Calculated properties

We ran r²SCAN+U on Cu$_2$MnCl$_4$ (copper manganese chloride) (space group I$\bar{4}$, #82) and found that its formation energy per atom is -0.9 eV atom⁻¹. We ran DD-r²SCANH with spin-orbit coupling on zircon-type TaBO$_4$ and found that its DD-r2SCANH minimum direct gap minus fundamental gap is 0.04 eV. We ran r²SCAN on Ba$_4$Sb$_2$O$_9$ (space group P6$_3$/mmc, #194) and found that its mean atomic volume is 18 A^3/atom. When AlSeI (space group P2$_1$/m, #11) is calculated with r²SCAN+rVV10, the calculated band gap is 2.0 eV. We ran a learned potential, on a structure that the potential relaxed and DFT didn't on intermetallic Sc$_2$Al (space group Cmmm, #65) and found that its equilibrium volume V$_0$ from ML force field relaxation only (no DFT relaxation) is 21.06 A^3/atom, its MLIP formation energy (MLIP-relaxed structure, no DFT relaxation) is -0.272 eV atom⁻¹ and its MLIP energy above competing phases (MLIP-relaxed structure, no DFT relaxation) is 96 meV per atom. We ran optB86b-vdW on SbCl5·H2O (space group P1) and found that its calculated minimum vertical gap between the valence and conduction bands is 2.87 eV. When Ni$_2$MgTeO$_6$ (space group R3, #146) is calculated with r²SCAN+U, the formation energy per atom is -1.6 eV atom⁻¹. When CuFeMn$_2$Sr$_2$P$_4$ (space group Pccm, #49) is calculated with r²SCAN, the calculated density is 4.65 g/cm3, the energy relative to competing phases is -3 meV per atom, the cohesive energy E$_c$ is 4.09 eV atom⁻¹ and the total density of states (TDOS) at E$_F$ is 0.02 per eV per atom. When CrH3 (space group Pm-3n) is calculated with GGA-PBE, the calculated density is 4.50 g/cm3, the energy relative to competing phases is 297 meV per atom, the cohesive energy E$_c$ is 2.44 eV atom⁻¹ and the total density of states (TDOS) at E$_F$ is 0.35 per eV per atom. We ran r²SCAN on Y$_3$Au$_4$Si$_4$ (yttrium gold silicide) (space group Immm, #71) and found that its mean atomic volume is 19 A^3/atom. We ran r²SCAN on MnFe$_3$CoB$_5$ (manganese iron cobalt boride) (space group P2$_1$/m, #11) and found that its formation energy per atom is -0.3 eV atom⁻¹. When LiBC (space group F-43m) is calculated with HSE, the mean atomic volume is 6 A^3/atom. We ran r²SCAN+rVV10 on KNa$_2$Sb (potassium sodium antimonide) (space group Fm$\bar{3}$m, #225) and found that its net magnetization is 0.0 μB/atom. When MnCrTe$_2$ (manganese chromium telluride) (space group P$\bar{3}$m1, #164) is calculated with r²SCAN, the formation energy per atom is -0.4 eV atom⁻¹. When intermetallic Gd$_2$Ni$_2$Sn (space group Immm, #71) is calculated with r²SCAN, the mean atomic volume is 20 A^3/atom. When Te$_2$Se (space group C2, #5) is calculated with r²SCAN+rVV10, the net magnetization is 0.0 μB/atom. When Mg$_5$Te$_3$O$_{12}$ (space group P1, #1) is calculated with r²SCAN+rVV10, the formation energy per atom is -2.1 eV atom⁻¹. We ran r²SCAN+U+rVV10 on Mn$_2$FeCl$_6$ (manganese iron chloride) (space group Pnnm, #58) and found that its net magnetization is 0.0 μB/atom. We ran r²SCAN on NaCl-type GdP and found that its calculated density is 6.60 g/cm3, its energy relative to competing phases is -377 meV per atom, its cohesive energy E$_c$ is 5.49 eV atom⁻¹ and its total density of states (TDOS) at E$_F$ is 0.08 per eV per atom. Experiment gives it a density of 6.668 g/cm³ (X-ray). We ran r²SCAN+rVV10 on Rb$_2$CuSb (rubidium copper antimonide) (space group Cmcm, #63) and found that its elastic shear modulus is 7 GPa and its Young modulus is 19 GPa. We ran r²SCAN on EuDy$_2$S$_4$ (europium dysprosium sulfide) (space group Pnma, #62) (remark: 4f moments left out) and found that its maximum local moment m$_{max}$ is 6.82 Bohr magnetons, its magnetisation μ$_{0M}$ is 0.00 T and its ferromagnetic stabilization energy relative to the lowest competing magnetic order is -1 meV per magnetic atom. We ran r²SCAN on Li$_3$Ni$_5$Si$_2$ (lithium nickel silicide) (space group R$\bar{3}$m, #166) and found that its net magnetization is 0.1 μB/atom. We ran r²SCAN+rVV10 on K2ZnI4 (space group P21/m) and found that its formation energy per atom is -1.3 eV atom⁻¹. We ran r²SCAN+rVV10 on Cs5Bi3B2S10 (space group P2/m) and found that its mean atomic volume is 29 A^3/atom.